Calculated properties

| compound | symmetry | functional | result |
|---|---|---|---|
| Sc2GaSi (scandium gallium silicide) | P21/m, no. 11 | DFT (r2SCAN) | density 4.10 g/cm³; energy above competing phases -12 meV/atom; states at Fermi level 0.61 per eV per atom |
| LaMoN3 (lanthanum molybdenum nitride) | C2/c, no. 15 | DFT (r2SCAN) | density 5.63 g/cm³; energy above competing phases -9 meV/atom; cohesive energy 5.88 eV/atom |
| MnRhAl2 intermetallic | I4/mmm, no. 139 | DFT (r2SCAN) | density 6.44 g/cm³; energy above competing phases 53 meV/atom; cohesive energy 4.66 eV/atom; states at Fermi level 0.38 per eV per atom |
| gamma2-Al8Mn5 | - | DFT (r2SCAN) | density 4.33 g/cm³; energy above competing phases 107 meV/atom; cohesive energy 3.63 eV/atom; states at Fermi level 0.41 per eV per atom |
| CaCdPb | P-62m | DFT (r2SCAN) | density 7.19 g/cm³; energy above competing phases 9 meV/atom; cohesive energy 2.50 eV/atom; states at Fermi level 0.18 per eV per atom |
| Ti6C5 (titanium carbide) | C2/m, no. 12 | DFT (r2SCAN) | density 4.72 g/cm³; energy above competing phases -23 meV/atom; cohesive energy 7.00 eV/atom; states at Fermi level 0.27 per eV per atom |
| CdBeSe2 (cadmium beryllium selenide) | Pna21, no. 33 | DFT (r2SCAN) | density 5.22 g/cm³; energy above competing phases 26 meV/atom; cohesive energy 3.31 eV/atom |
| TaLiTeO6 | P-31c, no. 163 | DFT (r2SCAN) | density 7.23 g/cm³; energy above competing phases -15 meV/atom; cohesive energy 5.27 eV/atom |